## C1 Hf8 N4 (space group R-3m, rhombohedral), As(N) defect (site 2 of 2), site fraction 1/8
r2SCAN+D3(BJ)-ATM results
D(E) averaged from about 0.4 eV below to about 0.4 eV above EF: 0.414 states/eV per atom

## C6 Ta2 V3 W1 (space group C2/m, monoclinic), Vac(V) (q = 0) defect (site 1 of 2), 24-atom simulation cell
PBEsol+DMFT results
long-time d-shell moment in the paramagnet (maximum over sites): 0.181 Bohr magnetons
max. d-shell μ_inst: 1.754 Bohr magnetons

## Pb1 S2 Sn1 (space group P-1, triclinic), V(Pb) (q = 0) defect, 32-atom simulation cell
r²SCAN results
remark: doubtful: the cells may differ in a second way, such as a distortion that only some of them made, so their differences needn't come from the stated change
largest displacement of a host atom: 0.445 Å

## Al4 As4 Ga3 In1 Sb4 (space group P1, triclinic)
GGA-PBEsol results
E_f: -0.2 eV per atom

## Ga1 S3 Te4 Y8 (space group R-3m, rhombohedral), Se(Te) defect (site 1 of 2), site fraction 1/8
r²SCAN results
substitution energy E_sub: -0.8 eV

## Mo2 V1 (space group I4/mmm, tetragonal), Vac(Mo) (q = 0) defect, 27-atom simulation cell
PBEsol+DMFT results
long-time d-shell moment in the paramagnet (maximum over sites): 0.249 Bohr magnetons
max. d-shell μ_inst: 1.864 Bohr magnetons

## Al3 As2 Ga1 Sb2 (space group P3m1, trigonal), (11-20) slab, 8.3 Å slab
DFT-LDA results
calculated direct gap Eg,dir: 1.387 eV

## Mo2 S3 Te1 (space group Pmm2, orthorhombic)
HSE results
calculated widest gap in the density of states around EF: 0.759 eV
calculated energy gap between occupied and unoccupied states: 0.759 eV

## Mo2 Pt5 Rh2 (space group C2/m, monoclinic)
GGA-PBEsol results
remark: without LO-TO splitting
highest phonon wavenumber at q = 0 (without LO–TO splitting): 204 cm-1

## Co2 Cs1 P2 (space group I4/mmm, tetragonal), (101) slab, 14.1 Å slab
optPBE-vdW results
remark: doubtful: it includes the strain energy of another functional's geometry
surface formation energy: 1.0 J/m2

## Cl4 Cs2 I2 Sn1 (space group I4/mmm, tetragonal)
GGA-PBEsol results
remark: doubtful
average ε∞: 3.665
direction-averaged n(0): 1.914

## V2TaNbO8 (space group Cmm2), neutral Nb-on-V antisite (site 2 of 2), 24-atom cell
GGA-PBEsol results
D(E) averaged from about 0.4 eV below to about 0.4 eV above EF: 0.412 states/eV per atom
near-EF spin polarization: 43.70 %
total spin moment per cell: 7.66 Bohr magnetons
largest single-site spin moment (m_max): 1.847 Bohr magnetons

## Mg2CdHgSe4 (space group P3m1)
MACE-MPA-0 (machine-learned potential) results
E_f: -0.8 eV per atom

## As2 In1 K2 Li1 (space group Cmce, orthorhombic), (110) slab, 9.9 Å slab
TM results
electron affinity: 2.7 eV

## Ga1 Hf1 Rh4 Zn2 (space group P4/mmm, tetragonal)
HSE results
D(E) averaged from about 0.4 eV below to about 0.4 eV above EF: 0.182 states/eV per atom

## ZrMoO4 (space group I41/amd), Hf substituting for Zr, 1 in 4
TASK results
total spin moment per cell: 8.013 Bohr magnetons
largest single-site spin moment (m_max): 1.917 Bohr magnetons

## Rb2N3I (space group P4/mbm), (100) surface, 9.3 Å film
PET-OMAD-S (machine-learned potential) results
surface formation energy: 0.2 J/m2

## InGeO3 (space group P-31m), (10-10) surface, 4.6 Å film
DFT-LDA results
electron affinity: 4.6 eV

## Ag1 Al3 Ti2 (space group P3m1, trigonal), Hf(Ti) defect (site 2 of 2), site fraction 1/8
r2SCAN+SOC results
remark: doubtful: it includes the strain energy of another functional's geometry
substitution energy E_sub: 0.2 eV

## K1 P1 Zn1 (space group P-6m2, hexagonal), (11-20) slab, 12.1 Å slab
HSE results
calculated energy band gap: 1.9 eV

## Nb1 S2 Se2 W1 (space group C2/m, monoclinic), atomically thin sheet, 1-layer slab
optB88-vdW results
D(E) averaged from about 0.2 eV below to about 0.2 eV above EF: 0.534 states/eV per atom

## LaRhP (space group I41md), C substituting for P, 1 in 10
r²SCAN results
D(E) averaged from about 0.4 eV below to about 0.4 eV above EF: 0.513 states/eV per atom

## β1-Cu₃Al (space group Fm-3m, cubic)
MS-B86bl results
D(E) averaged from about 0.4 eV below to about 0.4 eV above EF: 0.270 states/eV per atom

## Ca2IrNiO6 (space group C2/m), Ru substituting for Ir, 1 in 4
HSE results
remark: doubtful: the run may have ended in a false, metastable or unconverged electronic or spin state
calculated widest gap in the density of states around EF: 0.446 eV
calculated energy gap between occupied and unoccupied states: 0.000 eV
total spin moment per cell: 13 Bohr magnetons
largest single-site spin moment (m_max): 2.135 Bohr magnetons

## Pt1 Ru1 Sc1 Sn1 (space group I-4m2, tetragonal), (100) slab, 6.4 Å slab
HISS results
D(E) averaged from about 0.2 eV below to about 0.2 eV above EF: 0.400 states/eV per atom

## α-PbO2-type germanium dioxide, Cu(Ge) defect, site fraction 1/8
GGA-PBEsol results
substitution energy E_sub: 5.4 eV

## Ag3GaAl2 (space group Pmmn), (010) surface, 8.7 Å film
r²SCAN results
average nearest-neighbor distance: 2.656 Å
film thickness (nucleus to nucleus): 7.113 Å
minimum interatomic distance: 2.611 Å

## B1 Fe1 Y1 (space group P4/nmm, tetragonal)
HSE results
net magnetization: 0.6 Bohr magnetons per atom

## Al2PAs (space group I-42d)
r²SCAN results
B0: 84 GPa

## Ga2 La2 S1 Se1 Te2 (space group Pm, monoclinic)
PET-MAD-S 1.6+D3(BJ) (machine-learned potential) results
B0: 49 GPa

## Co8 Ga1 Mn4 Si3 (space group R-3m, rhombohedral), V(Co) (q = 0) defect (site 3 of 4), 48-atom cell, μi = μi(pure element)
GGA-PBEsol results
energy of formation: 0.9 eV

## C2 N4 Ta3 W3 (space group P3m1, trigonal), vanadium atom occupying a W lattice site (site 2 of 3), x_V = 8.33%
rMGGAC results
D(E) averaged from about 0.4 eV below to about 0.4 eV above EF: 0.126 states/eV per atom